Computed values

- In2Ga (space group C2/m): r2SCAN+rVV10 volume 23.1 Å³ per atom
- U$_2$NiGe$_2$ (space group C2/m), (20$\bar{1}$) surface plane: DFT-r2SCAN work function 2.68 eV
- PdTe$_5$ (space group P$\bar{3}$m1), (0001) surface plane: DFT-r2SCAN surface energy 0.12 J/m²
- wurtz-kesterite CZTS: DFT-r2SCAN shear modulus 32 GPa, Young's modulus 84 GPa
- MgZn3S4 (space group P-43m): r2SCAN+rVV10 formation energy -1.13 eV per atom
- BaNiO3 (barium nickel trioxide) (space group P6_3cm, hexagonal): r2SCAN+U net magnetic moment 0.00 μB per atom
- Mn$_2$VGa (space group Fm$\bar{3}$m): DFT-r2SCAN density 6.91 g/cm³, energy above competing phases -42 meV/atom, cohesive energy 3.80 eV/atom, states at Fermi level 0.49 per eV per atom
- TiVB3 (space group Cmcm): r2SCAN, harmonic top of the phonon spectrum by r2SCAN 905 cm⁻¹, lowest phonon among the waves that double the cell (negative if imaginary) by r2SCAN 112 cm⁻¹, ratio of the lowest phonon gap's upper edge to its lower (1 if there is no gap) by r2SCAN 1.21, harmonic heat capacity per volume at 298 K by r2SCAN 2.898 MJ/(m³·K)
- Mg$_2$Cd$_2$Te$_3$Se (space group C2): G0W0 from r2SCAN, with spin-orbit coupling where it matters, averaged at 300 K, over all directions mean hole mass by G0W0 0.706 mₑ
- LiLa$_4$NiO$_8$ (space group Cmmm): r2SCAN+U density 6.85 g/cm³, energy above competing phases -37 meV/atom
- Ca$_2$Zn$_5$Ge (space group P2$_1$/m): DFT-r2SCAN volume 18.6 Å³ per atom
- CoNiCuGe2 (space group Pmma): DFT-r2SCAN net magnetic moment 0.00 μB per atom
- CaCr4C4 (space group I4/m): DFT-PBEsol bulk modulus 209 GPa
- CsScW$_2$O$_8$ (space group P$\bar{3}$m1): r2SCAN+rVV10 formation energy -2.71 eV per atom
- Zr$_3$SiO$_8$ (space group I$\bar{4}$2m): DFT (LDA) (remark: without LO-TO splitting) highest zone-center phonon frequency 842 cm⁻¹
- TiTa6Mo5 (space group Cmmm): Ziman's formula (on r2SCAN's electron-phonon coupling, with PBEsol's spin-orbit correction) rise of the phonon-limited resistivity with temperature at 300 K in r2SCAN, with any correction for spin-orbit coupling 0.366 % per K